{"formula": "K2CoO4", "sg": "No. 62", "xc": "r2SCAN meta-GGA", "computed bandgap energy [eV]": 0.54}
{"formula": "HfZr2N", "sg": "No. 36", "case": "dilute Mo impurity", "xc": "r2SCAN meta-GGA", "ΔH_sol(Mo) [eV]": 1.17, "E_sol(Mo) at the solubility limit [eV]": 1.40, "misfit volume of Mo [Å³]": -8.5}
{"formula": "Y2Ge5(114) surface", "sg": "No. 59", "xc": "r2SCAN meta-GGA", "γ_surf [J/m^2]": 0.91}
{"formula": "alpha-P4S3", "sg": "Pnma", "xc": "r²SCAN+rVV10", "volumetric mass density [g/cm3]": 2.13, "decomposition energy (negative if stable) [meV atom⁻¹]": 4, "E_coh per atom [eV per atom]": 3.50, "measured": "density = 2.03 g/cm³ (290 K, specific gravity at 17 C)"}
{"formula": "Na3Ge3Mo2O12", "sg": "Ia-3d", "case": "(100) surface", "xc": "r2SCAN meta-GGA", "γ_surf [J/m^2]": 0.97}
{"formula": "CaNb2O6", "sg": "No. 60", "xc": "an optimally tuned hybrid (PBE-based, with a spin-orbit correction)", "computed difference between the minimum direct gap and the fundamental gap with the optimally tuned hybrid functional [eV]": 0.07}
{"formula": "HfMnIr2", "sg": "No. 123", "xc": "r2SCAN meta-GGA", "volume per atom [A^3/atom]": 15.6}
{"formula": "CaMn(CO3)2", "sg": "No. 148", "xc": "r²SCAN+U", "volume per atom [A^3/atom]": 11.2}